[DFT (PBEsol)] InTa4(100) (No. 12), 6.8 Å thin film (remark: doubtful: the cells may differ in a second way, such as a distortion that only some of them made, so their differences needn't come from the stated change): surface energy σ = 3.62 J/m^2
[hybrid DFT (HSE06)] Mg3Pt2Zr(110) (No. 26), 11.2 Å thin film (remark: doubtful: it includes the strain energy of another functional's geometry): surface energy σ = 1.42 J/m^2
[PBEsol+D3(BJ)] BaPbF6 (R-3), (11-20) surface, 7.4 Å film (remark: doubtful: it includes the strain energy of another functional's geometry): surface energy σ = 0.42 J/m^2
[hybrid DFT (HSE06)] K2HSBr (P21/m), (010) surface, 9.6 Å film: surface energy σ = 0.21 J/m^2